{"compound": "LiCdInSe₃ (lithium cadmium indium selenide)", "space_group": "Cm", "method": "r2SCAN meta-GGA", "m_e* [mₑ]": 0.18}
{"compound": "TiCuGeSi", "space_group": "P4/nmm", "system": "(100) surface plane, film thickness 5.4 Å", "method": "HSE06 hybrid DFT", "electronic DOS in a window of about ±0.2 eV centered on the Fermi energy [states/eV per atom]": 0.429}
{"compound": "KFeTi₂O₆ (potassium iron titanium oxide)", "space_group": "C2/c", "system": "fluorine atom occupying an oxygen lattice site (site 3 of 3), 1-in-24 replacement", "method": "GGA-PBEsol", "remark": "not the ground state", "total magnetic moment per cell [Bohr magnetons]": 19, "highest spin magnetic moment among all atomic sites [Bohr magnetons]": 3.539}
{"compound": "Y₃NiIn₂Ga₃ intermetallic", "space_group": "P6̄2m", "system": "(101̄0) surface plane, film thickness 6.1 Å", "method": "r²SCAN+rVV10", "electronic DOS in a window of about ±0.2 eV centered on the Fermi energy [states/eV per atom]": 0.781}
{"compound": "Hf₂Pd intermetallic", "space_group": "Fd3̄m", "system": "neutral palladium-on-hafnium antisite defect (14-fold site), 24-site supercell", "method": "GGA-PBEsol", "electronic DOS in a window of about ±0.4 eV centered on the Fermi energy [states/eV per atom]": 1.030}
{"compound": "In₃GaAl₃P₇ (indium gallium aluminum phosphide)", "space_group": "R3m", "system": "tin atom occupying an indium lattice site (site 1 of 3), 1-in-9 replacement", "method": "r²SCAN+SOC", "remark": "doubtful: it includes the strain energy of another functional's geometry", "substitution energy [eV]": 1.64}
{"compound": "PtPd₁₄Cu intermetallic", "space_group": "Amm2", "method": "r²SCAN+rVV10", "electronic DOS in a window of about ±0.4 eV centered on the Fermi energy [states/eV per atom]": 1.562}
{"compound": "SrFe2In3", "space_group": "Cmcm", "method": "r²SCAN+rVV10", "remark": "not the ground state", "electronic DOS in a window of about ±0.4 eV centered on the Fermi energy [states/eV per atom]": 0.613, "spin polarization near E_F [%]": -42.20, "highest spin magnetic moment among all atomic sites [Bohr magnetons]": 2.817}
{"compound": "Mg3Ti5BiO15", "space_group": "P1", "system": "far pair", "method": "PET-OMat-S (machine-learned potential)", "pair interaction energy E_int (negative values indicate attraction) [eV]": -0.484}
{"compound": "FePdSb₄ (iron palladium antimonide)", "space_group": "P2₁/c", "system": "(001) surface plane, film thickness 12.8 Å", "method": "HSE06 hybrid DFT", "remark": "doubtful: it includes the strain energy of another functional's geometry", "surface energy σ [J/m2]": 0.51}
{"compound": "WSSe", "space_group": "Pnma", "system": "free-standing 2D crystal, number of layers: 2", "method": "rVV10", "cleaving energy [J/m2]": 0.47}
{"compound": "AcCuF₆ (actinium copper fluoride)", "space_group": "R3̄m", "system": "(112̄0) surface plane, film thickness 3.6 Å", "method": "HSE06 hybrid DFT", "electron affinity [eV]": 6.66}
{"compound": "NbTi₅Si₆ (niobium titanium silicide)", "space_group": "Immm", "system": "neutral vacancy on the silicon sublattice (site 1 of 3), 24-atom supercell, elemental reference states", "method": "MACE-MPA-0 (machine-learned potential)", "energy of formation [eV]": 1.80}
{"compound": "ZrCoGe (zirconium cobalt germanide)", "space_group": "P4/nmm", "system": "(100) surface plane, film thickness 3.8 Å", "method": "WC", "remark": "doubtful: it includes the strain energy of another functional's geometry", "surface energy σ [J/m2]": 2.30}
{"compound": "TaNbNi intermetallic", "space_group": "Fddd", "method": "GGA-PBEsol", "enthalpy of formation [eV/atom]": -0.20}
{"compound": "La₂AsSe", "space_group": "P4/mmm", "system": "(110) surface plane, film thickness 9.1 Å", "method": "optB88-vdW", "remark": "doubtful", "electronic DOS in a window of about ±0.2 eV centered on the Fermi energy [states/eV per atom]": 0.319}
{"compound": "Ca2SnSe4", "space_group": "Pbam", "system": "(010) surface, 11.7 Å film", "method": "HSEsol", "electron affinity [eV]": 4.34}
{"compound": "BiSbTe₃", "space_group": "R3m", "method": "PET-OMAD-S+D3(BJ) (machine-learned potential)", "enthalpy of formation [eV/atom]": -0.17}
{"compound": "CaC₄O₄", "space_group": "I4₁/amd", "system": "neutral vacancy on the carbon sublattice (2-fold site), 36-atom supercell, elemental reference states", "method": "r2SCAN meta-GGA", "energy of formation [eV]": 1.38}
{"compound": "RbSmSe₂ (rubidium samarium selenide)", "space_group": "R3̄m", "method": "r²SCAN+SOC", "remark": "doubtful: the cells may be in different spin or electronic states, so their differences needn't come from the stated change", "maximum absolute site-resolved orbital moment m_orb [Bohr magnetons]": 1.071}
{"compound": "Ca₂Ir₂InSn₃ intermetallic", "space_group": "Cm", "system": "(010) surface plane, film thickness 4.3 Å", "method": "HSE12s", "remark": "doubtful: it includes the strain energy of another functional's geometry", "surface energy σ [J/m2]": 1.03}
{"compound": "Zr₈Au intermetallic", "space_group": "I4/mmm", "system": "(001) surface plane, film thickness 6.3 Å", "method": "r2SCAN meta-GGA", "mean NN distance [angstrom]": 2.997, "slab thickness between the outermost nuclei [angstrom]": 4.281, "minimum interatomic distance [angstrom]": 2.943}
{"compound": "Ru₂NiCu intermetallic", "space_group": "P4/mmm", "method": "r²SCAN+rVV10", "average volume per atom [Å^3/atom]": 12.3}
{"compound": "In₃BNP₃", "space_group": "Cm", "method": "GGA-PBEsol", "remark": "doubtful: the gap is so narrow that the bands may be inverted", "hole effective mass (harmonic mean over directions) [mₑ]": 0.315}